First-principles data

## amorphous Si3N4 with surface densities of 4.3 NH2 and 4.3 NH per nm², reaction N-H* + WCl5 → N-WCl4* + HCl, 1.16 nm² slab cell, gas phase at 10 Pa
transition-state theory on rev-vdW-DF2//r2SCAN+rVV10 results
remark: this method missed its lab check on sticking probabilities; includes a surface proton's move; its edge-sharing tetrahedra may be unusually reactive; one patch of a glass that a learned potential made; other bonds change too; the slab has a lower form
Arrhenius activation energy referenced to the adsorbed state at 250 °C: 0.73 eV
log10 of the surface reaction rate constant relative to the adsorbed state, k in s⁻¹, T = 250 °C: 6.0

## methylated a-SiO2 slab modeling SiOCH, bearing 2.8 Si-CH3 groups and 1.4 OH groups per nm², reaction O-H* + MoF6 → O-MoF5* + HF, 1.45 nm² slab cell, gas phase at 10 Pa
transition-state theory on r2SCAN+rVV10 results
remark: this method missed its lab check on sticking probabilities; one patch of a glass that a learned potential made; the slab may have a lower form
Arrhenius activation energy referenced to the adsorbed state at 250 °C: 0.71 eV
base-10 logarithm of the Arrhenius A factor for reaction from the adsorbed precursor state in s⁻¹ at 250 °C: 11.0
log10 of the surface reaction rate constant relative to the adsorbed state, k in s⁻¹, T = 250 °C: 4.1
log k_b (base 10, backward reaction, s⁻¹) at 250 °C: 4.2
log10 of the reactive sticking coefficient at 250 °C: -7.3

## bare ruthenium(0001), reaction Ru(chd)(CO)3 → Ru(chd)(CO)2* + CO* (Ru(chd)(CO)3 = tricarbonyl(1,3-cyclohexadiene)ruthenium) at a full inhibitor layer of 3-hexyne (bound by hexyne → C6H9* + ½ H2; 3.2 per nm²), 1.57 nm² slab cell, gas phase at 10 Pa
transition-state theory on r2SCAN+rVV10 results
remark: not checked against measurements; a higher saddle may lie on the way; from a constrained structure, not a true saddle; with estimated vibrations
Arrhenius activation energy referenced to the adsorbed state at 250 °C: 1.40 eV
base-10 logarithm of the Arrhenius A factor for reaction from the adsorbed precursor state in s⁻¹ at 250 °C: 10.2
log10 of the surface reaction rate constant relative to the adsorbed state, k in s⁻¹, T = 250 °C: -3.2
log k_b (base 10, backward reaction, s⁻¹) at 250 °C: -2.1
log10 of the reactive sticking coefficient at 250 °C: -17.3

## a-HfO2 slab with 6.7 surface OH per nm², reaction [C4H10O3P]* + Ru(tmm)(CO)3 → [C4H10O3P]Ru(tmm)(CO)2* + CO (Ru(tmm)(CO)3 = tricarbonyl(trimethylenemethane)ruthenium) at a full inhibitor layer of butylphosphonic acid (bound by BuPO3H2 + OH* → PC4H10O3* + H2O; 3.3 per nm²), less one molecule per cell,, 1.19 nm² slab cell, gas phase at 10 Pa
transition-state theory on r2SCAN+rVV10 results
remark: not checked against measurements; an unconfirmed saddle; one patch of a glass that a learned potential made; with estimated vibrations
Arrhenius activation energy referenced to the adsorbed state at 250 °C: 1.86 eV
base-10 logarithm of the Arrhenius A factor for reaction from the adsorbed precursor state in s⁻¹ at 250 °C: 13.2
log10 of the surface reaction rate constant relative to the adsorbed state, k in s⁻¹, T = 250 °C: -4.8
log k_b (base 10, backward reaction, s⁻¹) at 250 °C: 9.3
log10 of the reactive sticking coefficient at 250 °C: -14.9

## bare tungsten(110), reaction MoO2Cl2 → MoOCl2* + O* at a full inhibitor layer of pyridine (bound by pyridine → C5H4N* + ½ H2; 4.7 per nm²), less one molecule per cell,, 1.48 nm² slab cell, gas phase at 10 Pa
transition-state theory on optB88-vdW//r2SCAN+rVV10 results
remark: not checked against measurements; from a constrained structure, not a true saddle; its electronic state is in doubt; the inhibitors move aside, over an unknown barrier; the rate leaves out the wait in a deeper state, so may be far too fast; the top may be a constrained point on the way into the layer; with estimated vibrations
Arrhenius activation energy referenced to the adsorbed state at 400 °C: 0.81 eV
log10 of the surface reaction rate constant relative to the adsorbed state, k in s⁻¹, T = 400 °C: 7.5
log k_b (base 10, backward reaction, s⁻¹) at 400 °C: -8.4
log10 of the reactive sticking coefficient at 400 °C: 0.0